Simulation summary

| Crystal | Space group | System | Theory | Remark | Result |
|---|---|---|---|---|---|
| Sr6Y2Al4O15 | No. 5 | - | r2SCAN with HSE06 band edges | - | EC − EF at the n-type dopability limit 0.44 eV |
| BaGe2As2 | P42mc | interstitial H, in the growth that favours it most | r2SCAN+rVV10 with HSE06 band edges | - | formation energy (EF = Eg/2) 1.52 eV |
| Al1.5Co0.5O3 | R-3c | random alloy | DFT-r2SCAN | - | mean Al–O NN distance 1.91 Å; mean Co–O NN distance 1.92 Å |
| Ca5SnTe6 | No. 12 | (131)-oriented surface, outermost layer Ca5SnTe6, subsurface Ca5SnTe6 | r2SCAN+rVV10 | - | change in distance of the outermost Ca atoms from the slab midplane on relaxation -0.12 Å; change in distance of the outermost Te atoms from the slab midplane on relaxation 0.06 Å; change in distance of the outermost Sn atoms from the slab midplane on relaxation -0.10 Å |
| B2 VRu | No. 221 | (100)-oriented surface, outermost layer V, subsurface Ru | DFT-r2SCAN | - | electron work function 3.58 eV |
| Au3Sn2Sb2 | No. 12 | (20-1)-oriented surface, outermost layer Sn, subsurface AuSb | r2SCAN+rVV10 | - | electron work function 4.48 eV |
| Sn5O6 | P21/c | (100) surface, ending in Sn over O and O, from the bulk band edges | DFT-HSE06 | - | conduction band minimum below the vacuum level 3.03 eV |
| Dy3InN | Pm-3m | Dy and In on each other's sites, charge: 0 | DFT-r2SCAN | - | formation energy of a close antisite pair 5.80 eV |
| MnPt | No. 123 | dilute solid solution of nickel | DFT-r2SCAN | it replaces Pt | dissolution energy at saturation -0.15 eV; volume change -4.6 Å³ per solute atom |
| Th2O(PO4)2 | No. 64 | C-for-O substitution (CO), on the 16g position, fractional coordinates 0.17, 0.18, 0.42 | r2SCAN with HSE06 band edges | further charges may be stable | (0/−1) CTL above the VBM 3.57 eV; (0/−1) CTL below the CBM 3.38 eV; (−1/−2) CTL above the VBM 4.58 eV; (−1/−2) CTL below the CBM 2.38 eV |
| MgTa2O6 | P42/mnm | Ta vacancy, in the growth that favours it most | r2SCAN with HSE06 band edges | further charges may be stable | formation energy (EF = Eg/2) 4.34 eV |
| Li7NbO6 | R3 | Li vacancy, site 9b at 0.02 0.73 0.56 | r2SCAN with HSE06 band edges | further charges may be stable; The perfect crystal gains by a distortion that a defect or a carrier set off in another calculation, so it is probably unstable at 0 K, and these numbers are for the undistorted form | FWHM at 300 K of the luminescence from electron capture by a centre of charge 0 0.76 eV |
| MgB2C2 | No. 64 | neutral missing B atom (VB), in the boron-rich limit, 8e position at fractional coordinates 0.25, 0.09, 0.25 | DFT-r2SCAN | - | formation enthalpy 4.67 eV |
| α-Co2Si | - | dilute solid solution of bismuth | DFT-r2SCAN | it replaces Si | dissolution energy at saturation 3.41 eV; volume change 13.5 Å³ per solute atom |
| MgCdSe2 | No. 115 | vanadium-for-Mg substitution | DFT-HSE06 | - | (+1/0) CTL above the VBM 1.55 eV; (+1/0) CTL below the CBM 0.95 eV |
| Hg2PBrCl | No. 12 | S-for-Cl substitution (SCl), chemical potentials set by the host's decomposition products | r2SCAN+rVV10 with HSE06 band edges | - | formation energy (EF = Eg/2) 1.07 eV |
| Al2TeSe2 | No. 109 | N-for-Te substitution (NTe), in the growth limit that most favours this defect | r2SCAN+rVV10 with HSE06 band edges | - | defect formation energy of the +1 charge state for EF at the valence band edge 4.85 eV; defect formation energy of the 0 charge state for EF at the valence band edge 3.85 eV; defect formation energy of the -1 charge state for EF at the valence band edge 4.90 eV |
| MgTiCo4 | No. 216 | (111)-oriented surface, outermost layer 3 Co, subsurface Ti and, on the other side, outermost layer Mg, subsurface Co | DFT-r2SCAN | - | mean surface energy γ 2.17 J m⁻²; mean direction-averaged surface stress (tensile positive) 1.9 N/m |
| thortveitite (Sc2Si2O7) | - | Pr-for-Sc substitution (PrSc) | r2SCAN with HSE06 band edges | 4f levels left out | (+1/0) CTL above the VBM 1.07 eV; (+1/0) CTL below the CBM 5.32 eV |
| MgCd3Te4 | P-43m | (210) surface, ending in Cd (out of MgCd) over half a plane of Te, half a plane of Cd and 2 Te, from the bulk band edges | DFT-HSE06 | - | conduction band minimum below the vacuum level 3.68 eV |
| Ag2Al2TeSe3 | No. 5 | (20-1)-oriented surface, outermost layer Ag, subsurface Se, from the bulk band edges | DFT-HSE06 | - | conduction band minimum below the vacuum level 3.78 eV |
| LiTlS | No. 129 | Tl self-interstitial (Tl_i) | r2SCAN+rVV10 with HSE06 band edges | further charges may be stable | ZPL for capture of a valence-band hole (initial charge state -1) 1.26 eV; Franck-Condon shift dFC for capture of a hole by a center of charge -1 0.27 eV; mean phonon energy Eph for capture of a hole by the -1 charge state 16 meV; Huang–Rhys factor (lower bound) for hole capture in the -1 charge state 16.3; crossing-point barrier for nonradiative multiphonon hole capture by the center in charge state -1 0.93 eV; photoluminescence peak energy for radiative recombination of a valence-band hole with the defect in charge state -1 1.00 eV |
| Al2BiSb | No. 122 | missing Bi atom (VBi), in the growth limit that most favours this defect | r2SCAN+rVV10 with HSE06 band edges | further charges may be stable | defect formation energy of the -3 charge state for EF at the valence band edge 5.13 eV |
| BaAl2Si2 | No. 139 | (103)-oriented surface, outermost layer Al, subsurface Si | DFT-r2SCAN | - | change in distance of the outermost Al atoms from the slab midplane on relaxation -0.10 Å |